According to transition-state theory with Eckart tunneling on r2SCAN-D4//ωB97X-D3(BJ), SnCl4 + PH3 → Sn(PH2)Cl3 + HCl (gas-phase protonolysis) (remark: the same calculation in ωB97M-V missed its lab check on rates) has a log10(k∞/cm³ molecule⁻¹ s⁻¹) at 100 °C of -25.6, a log10(k∞/cm³ molecule⁻¹ s⁻¹) at 200 °C of -22.9, a log10(k∞/cm³ molecule⁻¹ s⁻¹) at 300 °C of -21.1 and a log10(k∞/cm³ molecule⁻¹ s⁻¹) at 400 °C of -19.7.